DFT results

amorphous Sc2O3 network, one H2 molecule
functional: rev-vdW-DF2 on r2SCAN+rVV10 geometries
remark: not checked against measurements; a learned potential made the glass; for the intact gas, which may also react with the glass
solution energy at the lowest site (from the free gas, negative if bound, median over 5 cells): 0.50 eV

amorphous Ta2O5 network, one triplet O2 molecule
functional: rev-vdW-DF2 on r2SCAN+rVV10 geometries
remark: not checked against measurements; a learned potential made the glass; the search can miss sites where the gas takes an electron or reacts
solution energy at the lowest site (from the free gas, negative if bound, median over 5 cells): 0.10 eV

amorphous MgAl2O4, one N2 molecule
functional: r2SCAN+rVV10
remark: not checked against measurements; a learned potential made the glass; in some cells the gas is partly an ion, which semilocal DFT favours
solution energy at the lowest site (from the free gas, negative if bound, median over 5 cells): 0.91 eV
solution energy at the lowest site with zero-point energy (from the free gas, negative if bound, median over 5 cells): 0.98 eV

amorphous TiSi2O6 network, one triplet O2 molecule
functional: PBE0-D3(BJ) on r2SCAN+rVV10 geometries
remark: not checked against measurements; a learned potential made the glass; the search can miss sites where the gas takes an electron or reacts
solution energy at the lowest site (from the free gas, negative if bound, median over 5 cells): -0.23 eV